DFT results

Within r2SCAN, the Si-C pair (Si on Cu's site and interstitial C) in Cu in Fm-3m (108-site supercell, pair separation 4.04 Å, 1 common host neighbor, C coordinated by 6 Cu) (remark: not checked against measurements) is found to have a pair binding energy (positive when binding is favorable) of 0.009 eV.